{"formula": "the reaction MoO2Br2* + H* → MoO2Br* + HBr* on Mo(321) precovered with 10.8 H per nm²", "case": "1.11 nm² cell", "xc": "harmonic transition-state theory on r2SCAN+rVV10//rev-vdW-DF2", "remark": "the same calculation in rev-vdW-DF2 missed its lab check on clean surfaces' barriers; it may split as it lands; a ligand has nearly left the adsorbed molecule; the layer rearranges into a higher form than its reference, and a lower one may exist; close to its periodic image, so may depend on the cell's size; the path's real top is probably higher; only an estimate, as no saddle converged; may be too fast, as any rise to the separated fragments isn't counted", "log10 k_fwd (s⁻¹ per site, unit coverages) at 200 °C": -8.4, "log10 k_fwd (s⁻¹ per site, unit coverages) at 300 °C": -4.3, "log10 k_fwd (s⁻¹ per site, unit coverages) at 400 °C": -1.4}
{"formula": "diamond cubic Si", "sg": "Fd-3m", "case": "arsenic on a lattice site complexed with zinc on a lattice site (As_Si–Zn_Si), net magnetization 1 μB (q = 0), 0 μB (q = -1)", "xc": "DD-r2SCAN", "total mass-weighted distortion ΔQ (0/-1) [amu^½ Å]": 1.26, "maximum displacement of any atom between the q = 0 and q = -1 geometries [angstrom]": 0.07}
{"formula": "InAl3As4", "sg": "P-43m", "case": "iridium incorporated on the aluminum sublattice (Ir_Al), alloy with an ordered atomic arrangement", "xc": "HSE06", "no-phonon line energy for hole trapping by the defect in charge state -1 [eV]": 1.42, "relaxation energy for hole capture in charge state -1 [eV]": 0.17, "average phonon energy for hole capture in charge state -1 [meV]": 27, "Huang–Rhys factor (lower bound) for hole capture in the -1 charge state": 6.4, "classical activation energy for non-radiative capture of a hole by the defect with charge -1 [eV]": 2.25, "vertical emission energy for radiative hole capture by the -1 state [eV]": 1.25}
{"formula": "reaction Ti(CH3NCH2)(N(CH3)2)2(Cp)* → Ti(N(CH3)2)2(Cp)* + CH3NCH2* on Si-terminated TiSi(210) (axes b < c < a)", "xc": "optB88-vdW//rev-vdW-DF2", "remark": "this method puts whole depositions too far uphill", "ΔE_rxn (species adsorbed separately) [eV]": -1.27}
{"formula": "β-Ga2O3(-201) capped with amorphous Al2O3", "case": "Al atom (bonded to 4 O at 1.73 to 1.78 Å; 2.2 Å from the defect's centre; 2.9 Å into the amorphous Al2O3 from the interface) at an O vacancy (charge +2; 1.0 Å into the amorphous Al2O3 from the interface) in a stack", "xc": "HSE06 ΔSCF", "remark": "atoms' shifts narrowly missed their lab check; one small model of the interface; the glass has partly ordered; the frozen core made Al's shifts 12% off in test molecules", "aluminum 2p binding energy minus its average over the interior of the amorphous Al2O3 lacking the defect [eV]": 0.78}
{"formula": "Nb4N3", "sg": "I4/mmm", "case": "O trapped at a vacancy of Nb, the lowest of the inequivalent Nb sites, O next to 5 Nb, host N displaced off the lattice sites", "xc": "r2SCAN", "ħω_min of the three O normal modes (frozen host) [meV]": 49, "intermediate ħω of the three localized O modes in a rigid host lattice [meV]": 49, "energy of the highest of the three local vibrational modes of O in a frozen host lattice [meV]": 49}
{"formula": "Ir", "sg": "Fm-3m", "case": "randomly placed Pt atoms on Ir sites, N_defects/N_sites = 5.8/100", "xc": "PBEsol", "density [g/cm³]": 22.6, "volume change relative to the perfect crystal with the same number of lattice sites (uncertainty at least 0.5 percentage points) [%]": 0.4}
{"formula": "hydroxylated monoclinic HfO2(-111), with 2.3 terminal OH and 2.3 bridging OH per nm²", "case": "band of the skeletal bend at C bonded to C and two O (mixed with the skeletal bend at C bonded to C and three F; one mode per cell) at the reacting site after the step OH* + CF3COOH → O2CCF3* + H2O, 1.3 nm² cell", "xc": "r2SCAN+rVV10", "remark": "the product may have lower forms", "portion of the band attributable to the stated motion [%]": 64}
{"formula": "ScAl7N8", "sg": "Cm", "case": "manganese interstitial (Mn_i), alloy with an ordered atomic arrangement", "xc": "r2SCAN", "r_min(Mn–N), charge state q = +4 [angstrom]": 1.80, "r_min(Mn–N), charge state q = +3 [angstrom]": 1.85, "r_min(Mn–N), charge state q = +2 [angstrom]": 1.98, "r_min(Mn–N), charge state q = +1 [angstrom]": 2.03, "r_min(Mn–N), charge state q = -1 [angstrom]": 1.91}
{"formula": "amorphous ZrF4", "case": "reaction Zr* + 4 F* + SiBr4(g) → Zr vacancy + ZrF3Br(g) + SiFBr3(g) at a top Zr atom (originally bonded to 6 F), 1.39 nm² cell", "xc": "ωB97M-V//r2SCAN+rVV10", "remark": "r2SCAN+rVV10 missed its lab check on which materials etch; one site of one small amorphous model", "overall ΔE per removed atom [eV]": 2.65}
{"formula": "amorphous In-Zn-O with In:Zn = 2:1", "case": "Zn atom (with a share of the trapped electrons; neighbours O at 1.92, 2.00 and 2.02 Å; nearest metal Zn at 2.41 Å; 1.82 Å from the defect) at an O vacancy with one H 3.7 Å away (charge -1; as H on metal; the missing O was bonded to 1 In and 2 Zn; the metals nearest to the vacant site are Zn at 1.7 Å, In at 1.8 Å, Zn at 1.8 Å, Zn at 3.0 Å and In at 3.4 Å)", "xc": "LAK on r2SCAN geometries", "remark": "such values missed their lab check; a learned potential made the glass; it may ionize in a larger cell; metals trap two of the electrons, and in HSE06 such forms are almost never as stable as charge +1", "zinc-67 quadrupolar coupling C_Q [MHz]": -10.5, "quadrupolar asymmetry": 0.79}
{"formula": "zinc blende GaN with Nd on 25% of the cation sites", "case": "stress-free, one quasi-random Ga36Nd12N48 cell", "xc": "LDA", "remark": "not checked against measurements", "lattice parameter a [angstrom]": 4.678}